Simulation summary

formula; system; method; remark; result
amorphous InGaZnO4 with 6.9 OH per nm²; band of the O-H stretch of weakly hydrogen-bonded OH bonded to Ga (one mode per cell), 1.2 nm² cell; rev-vdW-DF2; one small patch, and a learned potential made the glass; average bond length for the stretching mode 0.973 angstrom
β-Si3N4(0001) with 6.0 NH2 and 6.0 NH per nm²; "band of the N-H stretch of hydrogen-bonded NH2 bonded to two Si (2 modes per cell) at the reacting site after the step N-MoF5* + N2H4 → N-MoF4(NHNH2)* + HF (earlier: MoF6 binds at N-H and loses F as HF; one surface proton had also moved), 1.5 nm² cell"; rev-vdW-DF2; the product may have lower forms; average bond length for the stretching mode 1.054 angstrom
amorphous SiO2 with a surface OH density of 4.1 nm⁻²; "band of the C-H stretch of CH2 bonded to C and N (the lower in wavenumber of 2 such; one mode per cell) at the reacting site after the step O-H* + Hf(NEtMe)4 → O-Hf(NEtMe)3* + HNEtMe, simulation cell of 1.5 nm²"; r2SCAN+rVV10; "one small patch, and a learned potential made the glass; the product may have lower forms"; "average bond length for the stretching mode 1.103 angstrom; bond-parallel Cartesian force constant k∥ between the two bonded atoms 26.9 eV/Å²"
AlN(10-10), with one NH2 on each top Al and one H on each top N; band of the Mo-Cl stretch of Cl bonded to Mo (one mode per cell) at the reacting site after the step N-H* + MoO2Cl2 → N-MoO2Cl* + HCl, 0.9 nm² cell; PBEsol; the product may have lower forms; average bond length for the stretching mode 2.373 angstrom
hydroxylated (-111)-oriented monoclinic HfO2 surface with 2.3 × 10¹⁴ terminal and 2.3 × 10¹⁴ bridging OH per cm²; "band of the Hf-O stretch of OH bonded to two Hf (mixed with the skeletal bend at Hf bonded to three Cl and three O; one mode per cell) at the reacting site after the step O-H* + HfCl4 → O-HfCl3* + HCl, simulation cell of 1.3 nm²"; PBEsol; the product may have lower forms; average bond length for the stretching mode 2.143 angstrom
hydroxylated α-Al2O3(0001), with 15.3 bridging OH per nm²; "band of the Al-O stretch of OH bonded to two Al (mixed with the motion of the slab's own bonds; 2 modes per cell) at the reacting site after the step O-H* + O-HfCl3* → (O)2HfCl2* + HCl (earlier: HfCl4 binds at O-H and loses Cl as HCl), 1.4 nm² cell"; rev-vdW-DF2; the product may have lower forms; average bond length for the stretching mode 1.826 angstrom
otherwise H-covered Si(001)-2×1; band of the symmetric Ge-H stretch of GeH3 bonded to Si (one mode per cell) at the reacting site after the step Ge2H6(g) → GeH3* + GeH3* (at neighbouring atoms of two dimers in one row (bare Si and bare Ge)), 2.4 nm² cell; rev-vdW-DF2; the product may have lower forms; average bond length for the stretching mode 1.542 angstrom
clean (0001) surface of ruthenium; band of the N-H stretch of NH bonded to C and Ru (one mode per cell) at the reacting site after the step aniline → NHPh* + H* (aniline dissociates at a bond to H), simulation cell of 1.0 nm²; PBEsol; the product may have lower forms; average bond length for the stretching mode 1.031 angstrom
fluorinated wurtzite ZnO(0001), with 5.6 bridging F per nm²; "band of the symmetric Zn-F stretch of F bonded to three Zn (mixed with the motion of the slab's own bonds; 6 modes per cell), 1.1 nm² cell"; PBEsol; the slab has an unscreened polarization field; average bond length for the stretching mode 2.142 angstrom
fluorinated anatase TiO2(101), with 5.2 terminal F and 5.2 bridging F per nm²; band of the Ti-F stretch of F bonded to Ti (one mode per cell), 1.2 nm² cell; PBEsol; -; average bond length for the stretching mode 1.745 angstrom
clean AlAs(110); "band of the C-C stretch of CH3 bonded to C (mixed with the rock of CH3 bonded to C; one mode per cell) at the reacting site after the step AsH2C(CH3)3(g) → AsHC(CH3)3* + H* (at two bonded surface atoms (bare Al and bare As)), 1.4 nm² cell"; PBEsol; the product may have lower forms; average bond length for the stretching mode 1.522 angstrom
otherwise H-covered Ge(110); band of the Ge-H stretch of GeH bonded to three Ge (one mode per cell) at the reacting site before the step SiH4(g) → SiH3* + H* (at two bonded surface atoms (bare Ge and bare Ge)), 1.4 nm² cell; r2SCAN+rVV10; -; "average bond length for the stretching mode 1.550 angstrom; bond-parallel Cartesian force constant k∥ between the two bonded atoms 14.3 eV/Å²"